Computed values

With hybrid DFT (HSE06), we obtain for the complex formed by B incorporated on the C sublattice and a Si vacancy in 4H-silicon carbide (on the hexagonal site of Si and the quasi-cubic site of C, net spin 0 μB at charge +3 and 1 μB at charge +2) (remark: it has rearranged away from the named sites; the spin is unsure; may be a broken-symmetry spin state; one charge is never the lowest (negative U)) an ε(3+/2+) − E_v of 0.65 eV and an E_c − ε(3+/2+) of 2.49 eV.

With G₀W₀@r2SCAN + r2SCAN relaxation energies, we obtain for Ce on Ga's site in CuAu-ordered GaAlAs2 [P-4m2] (an ordered alloy) (remark: less sure for a partly filled d or f shell; a doubtful quasiparticle; not converged with the cell's size; not checked against measurements) an ε(1+/0) − E_v of 0.29 eV.

With DD-r2SCAN, we obtain for the complex formed by Li incorporated on the Ga sublattice and Sc incorporated on the Ga sublattice in wurtzite gallium(III) nitride [P63mc, #186] (net spin 1 μB at charge -1 and 0 μB at charge -2) an ε(1-/2-) − E_v of 1.42 eV and an E_c − ε(1-/2-) of 2.27 eV.

Calculations on Os on Mg's site in MgO [Fm-3m] (net spin 3 μB at charge +3 and 2 μB at charge +2) with hybrid DFT (HSE06) yield an ε(3+/2+) − E_v of 1.44 eV and an E_c − ε(3+/2+) of 5.10 eV.

Calculations on a Ta interstitial in monoclinic zirconium dioxide [P21/c, #14] with DD-RSH-CAM (remark: a lower state may be missing; spin-orbit coupling matters here, and is left out; less sure for a partly filled d or f shell; this method missed its lab check) yield an ε(1+/0) − E_v of 5.21 eV and an E_c − ε(1+/0) of 1.12 eV.

Calculations on the complex formed by substitutional Al and substitutional N in germanium-I (net spin 0 μB at charge 0 and 1 μB at charge -1) with DD-r2SCAN (remark: one charge is never the lowest (negative U)) yield an ε(0/1-) − E_v of 0.45 eV and an E_c − ε(0/1-) of 0.25 eV.

Calculations on Ag incorporated on the Al sublattice in YAl3N4 [Cm, #8] (an ordered alloy, on the 2a site with 4 N neighbours at a mean 1.96 Å) with DD-RSH-CAM (remark: less sure for a partly filled d or f shell) yield an ε(3+/0) − E_v of 1.29 eV, an E_c − ε(3+/0) of 2.97 eV, an ε(0/1-) − E_v of 1.35 eV, an E_c − ε(0/1-) of 2.91 eV, an ε(1-/2-) − E_v of 1.77 eV and an E_c − ε(1-/2-) of 2.49 eV.

Calculations on the complex formed by substitutional In and an O interstitial in c-silicon (net spin 0 μB at charge +1 and 1 μB at charge 0) with DFT (r2SCAN) (remark: one charge would lose its carrier to a band; this method missed its lab check) yield an ε(1+/0) − E_v of -0.08 eV and an E_c − ε(1+/0) of 0.86 eV.

Calculations on Ru incorporated on the Ti sublattice in tetragonal STO (net spin 2 μB at charge +2 and 3 μB at charge +1) with HISS (remark: depends on the cell's size; the host itself traps this carrier about as well; may include a distortion of the host itself; this method missed its lab check) yield an ε(2+/1+) − E_v of 0.43 eV and an E_c − ε(2+/1+) of 3.63 eV.

In experiments on GaAs (F-43m), the defect level above the valence band is 0.238 eV (for Ag, acceptor, second of two levels). With hybrid DFT (HSE06), we obtain for Ag incorporated on the Ga sublattice in zinc blende gallium(III) arsenide (in its lowest form at each charge) an ε(1-/2-) − E_v of 0.55 eV, a pressure coefficient of the (-1/-2) charge transition level with respect to the valence band edge of 10 meV/GPa and a shift per unit pressure of the (-1/-2) trap depth measured from the conduction band edge, E_C − E_T of 107 meV/GPa.

With DD-r2SCAN, we obtain for the complex formed by Na incorporated on the Zn sublattice and a S vacancy in zinc blende ZnS (in its lowest form at each charge) (remark: not checked against measurements) an ε(1+/1-) − E_v of 2.21 eV, a pressure coefficient of the (+1/-1) charge transition level with respect to the valence band edge of -103 meV/GPa and a shift per unit pressure of the (+1/-1) trap depth measured from the conduction band edge, E_C − E_T of 165 meV/GPa.

Calculations on Ru incorporated on the In sublattice in InAlP2 [P-4m2, #115] with r2SCAN with HSE06 band edges (remark: less sure for a partly filled d or f shell) yield an ε(1+/0) − E_v of 0.94 eV, an E_c − ε(1+/0) of 1.33 eV, an ε(0/1-) − E_v of 1.53 eV and an E_c − ε(0/1-) of 0.74 eV.